Within WC, HgTa5 [P4/mmm, #123] (constrained to the Zr5Hg lattice) is found to have a DOS within ~0.2 eV of E_F of 1.214 states/eV per atom.
AuNb [Pmma, #51] (constrained to the NbPt lattice) was studied in r2SCAN+SOC, where its DOS within ~0.2 eV of E_F equals 0.650 states/eV per atom.
AlZn2Ag4 [I4/mmm, #139] was studied in hybrid DFT (HSE06), where its DOS within ~0.2 eV of E_F equals 0.288 states/eV per atom.
AlMo4 [I4/m, #87] was studied in r2SCAN+SOC, where its DOS within ~0.2 eV of E_F equals 0.533 states/eV per atom.